DFT results

Q: What does Boltzmann equation in PET-MAD, on a structure that the potential relaxed and DFT didn't give for BaSn7S8 in Cm, No. 8 (temperature: 300)?
A: The mean LTC at 300 K (phonon Boltzmann equation, machine-learned force field) is 1.00 W/mK, the κph at 300 K along the most thermally conductive direction, from the BTE using a machine learning potential (MLP) is 1.39 W/mK, the smallest eigenvalue of κ_lat (ML potential, phonon BTE, T = 300 K) is 0.53 W/mK, the highest-to-lowest directional ratio of lattice thermal conductivity κl at 300 K obtained by solving the BTE with a machine learning potential (MLP) is 2.63, the κL,avg (300 K, isotopically pure, BTE, MLIP) is 1.01 W/mK and the mean relative phonon linewidth at 300 K (BTE, machine-learning potential) is 4.08 %.

Q: What does r2SCAN0 give for Y2Zr2O7 pyrochlore?
A: The calculated bandgap energy is 5.60 eV.

Task: estimate the strained cells' stresses (r2SCAN+rVV10) result for Ga4SnSb2Se in I-42m, No. 121.
Answer: longitudinal modulus CL as entered in AMSET 95 GPa

Q: What does Boltzmann equation in PET-OMat, on a structure that the potential relaxed and DFT didn't give for Na2PbNiO4 in C2/m, No. 12 (temperature: 300)?
A: The mean LTC at 300 K (phonon Boltzmann equation, machine-learned force field) is 3.27 W/mK, the κph at 300 K along the most thermally conductive direction, from the BTE using a machine learning potential (MLP) is 3.39 W/mK, the smallest eigenvalue of κ_lat (ML potential, phonon BTE, T = 300 K) is 3.05 W/mK, the highest-to-lowest directional ratio of lattice thermal conductivity κl at 300 K obtained by solving the BTE with a machine learning potential (MLP) is 1.11, the κL,avg (300 K, isotopically pure, BTE, MLIP) is 3.27 W/mK and the mean relative phonon linewidth at 300 K (BTE, machine-learning potential) is 2.78 %.

Q: What does Boltzmann equation in r2SCAN give for AlWO4 in C2/m (temperature: 300)?
A: The κl,avg (300 K, phonon BTE, r2SCAN) is 33.20 W/mK, the 300 K lattice thermal conductivity (LTC) in the lowest-κ direction from r2SCAN Boltzmann transport calculations is 19.61 W/mK, the κL,max/κL,min at 300 K (r2SCAN, BTE) is 2.34, the average relative linewidth ⟨Γ/ω⟩ at 300 K from the r2SCAN phonon Boltzmann equation is 0.86 % and the coherence fraction κC/(κP + κC) at 300 K from r2SCAN BTE calculations is 1.39 %.

Task: estimate the the bands' velocities (r2SCAN, with PBEsol's spin-orbit correction) result for KIn2Sb2 in R-3m (spin-orbit: if heavy).
Answer: r²SCAN intraband plasma frequency with spin-orbit coupling correction, if any 1.95 eV

Q: What does DFT (LDA) give for Dy2Ni3B6 in Cmmm, No. 65 (compare: mixture) (remark: 4f levels left out)?
A: The V_LDA is 9.97 A^3/atom and the LDA formation energy is -0.632 eV per atom.

Task: estimate the DFT-r2SCAN result for BaLa4Si3O13 in P63, No. 173.
Answer: optical dielectric constant calculated with r2SCAN 3.53